Simulation summary

AgCuAsO$_4$ (I$\bar{4}$), platinum incorporated on the silver sublattice, 1 in 4 / AM05 (remark: doubtful: it includes the strain energy of another functional's geometry) / substitutional energy 0.7 eV
CaCu3Ir4O12 (Im-3), Ni substituting for Cu, 1 in 6 / GGA-PBEsol / substitutional energy -0.5 eV
Cs$_2$PdH$_2$ (I4/mmm), strontium incorporated on the cesium sublattice, 1 in 10 / r²SCAN / substitutional energy -0.2 eV
TiHf$_2$C$_2$N (P3m1), selenium incorporated on the carbon sublattice (next to 3 Hf and 3 Ti), 1 in 8 / GGA-PBEsol / substitutional energy 1.5 eV
ordered Sn$_{0.5}$Ge$_{2.5}$C (Cm), silicon incorporated on the carbon sublattice (next to 2 Ge and 2 Sn), 1 in 8 / r²SCAN / substitutional energy -0.6 eV
Ta$_2$CN (Cmc2$_1$), boron incorporated on the nitrogen sublattice, 1 in 8 / SevenNet-l3i5 (machine-learned potential) / substitutional energy 2.4 eV
ordered In$_{0.125}$Al$_{0.875}$N (Pm), oxygen incorporated on the nitrogen sublattice (site 2 of 8), 1 in 16 / SCAN+rVV10 (remark: doubtful: it includes the strain energy of another functional's geometry) / substitutional energy 0.0 eV
A15 V$_3$Pd, cobalt incorporated on the vanadium sublattice, 1 in 24 / HSE / substitutional energy 1.0 eV
Ti$_3$MoRu$_2$ (P4/mmm), silver incorporated on the ruthenium sublattice, 1 in 8 / GGA-PBEsol / substitutional energy 1.7 eV
1T-HfTe2 (P-3m1), Sn substituting for Te, 1 in 18 / DFT-LDA (remark: doubtful: it includes the strain energy of another functional's geometry) / substitutional energy 1.9 eV
wolframite-type ScNbO$_4$ (P2/c), potassium incorporated on the scandium sublattice, 1 in 8 / AM05 (remark: doubtful: it includes the strain energy of another functional's geometry) / substitutional energy 9.8 eV
SrMnNiAs2 (I-4m2), Co substituting for Mn, 1 in 5 / GGA-PBEsol / substitutional energy 0.0 eV
LaPdAl11 (C2/m), Co substituting for Pd, 1 in 4 / PET-OMat-S (machine-learned potential) / substitutional energy 0.6 eV
CuNiIrS$_4$ (Imma), aluminum incorporated on the iridium sublattice, 1 in 4 / r²SCAN / substitutional energy -1.8 eV
Y$_5$Si$_3$ (P6$_3$/mcm), tungsten incorporated on the silicon sublattice, 1 in 12 / r²SCAN / substitutional energy 4.1 eV
Ca$_3$As$_2$P (P$\bar{6}$2m), lanthanum incorporated on the calcium sublattice (site 2 of 2), 1 in 18 / DFT-LDA (remark: doubtful: it includes the strain energy of another functional's geometry) / substitutional energy -0.3 eV
K$_2$PbZrSe$_4$ (P2/m), silver incorporated on the potassium sublattice (site 1 of 2), 1 in 8 / PET-MAD-S 1.6+D3(BJ) (machine-learned potential) / substitutional energy 3.1 eV
β-Ti$_3$Au (Pm$\bar{3}$n), tantalum incorporated on the titanium sublattice, 1 in 24 / r2SCAN+rVV10 / substitutional energy 0.3 eV
Ba$_2$Cu$_6$P$_3$ (P$\bar{6}$2m), lanthanum incorporated on the barium sublattice, 1 in 6 / HSE / substitutional energy -0.1 eV
Na$_2$YBiTe$_4$ (P2/m), magnesium incorporated on the bismuth sublattice, 1 in 4 / SevenNet-l3i5 (machine-learned potential) / substitutional energy -1.1 eV
Ta$_3$Nb$_2$TiC$_6$ (P$\bar{1}$), silicon incorporated on the carbon sublattice (next to 2 Nb, 3 Ta and 1 Ti), 1 in 12 / SG4 (remark: doubtful: it includes the strain energy of another functional's geometry) / substitutional energy 3.3 eV
La$_2$GeMoO$_8$ (I$\bar{4}$), aluminum incorporated on the germanium sublattice, 1 in 5 / r2SCAN+rVV10 / substitutional energy -0.6 eV
GeAs2Te4 (R-3m), Rh substituting for Te (3-fold site), 1 in 16 / SOGGA (remark: doubtful: it includes the strain energy of another functional's geometry) / substitutional energy 0.0 eV
LiCd$_2$AlSe$_4$ (I$\bar{4}$), nickel incorporated on the aluminum sublattice, 1 in 5 / r²SCAN / substitutional energy 3.1 eV
Ba$_2$Mg$_3$In$_4$Al (P$\bar{4}$m2), cadmium incorporated on the indium sublattice (site 3 of 3), 1 in 16 / GGA-PBEsol / substitutional energy 0.3 eV
MgPb2Sn2S5 (R3m), As substituting for S (site 3 of 5), 1 in 15 / PET-MAD-S 1.6 (machine-learned potential) / substitutional energy 1.6 eV
TiNb$_2$Cu (P4mm), vanadium incorporated on the titanium sublattice, 1 in 8 / r²SCAN / substitutional energy 0.4 eV
BaB$_2$PbO$_6$ (R$\bar{3}$), phosphorus incorporated on the oxygen sublattice, 1 in 24 / SevenNet-l3i5+D3(BJ) (machine-learned potential) / substitutional energy 4.8 eV
ZrSnS$_2$Te$_2$ (P3m1), indium incorporated on the tin sublattice (next to 6 S), 1 in 8 / DFT-LDA (remark: doubtful: it includes the strain energy of another functional's geometry) / substitutional energy -0.4 eV
Y$_2$Pt$_3$ZnGa$_4$ (C222), gold incorporated on the platinum sublattice (4-fold site), 1 in 9 / r2SCAN+rVV10 / substitutional energy 0.8 eV
Rb2SbF5 (Cmcm), Ge substituting for Sb, 1 in 4 / r²SCAN / substitutional energy 0.8 eV
L1₁-ordered PtCu, gold incorporated on the platinum sublattice, 1 in 16 / HSE (remark: doubtful) / substitutional energy 0.5 eV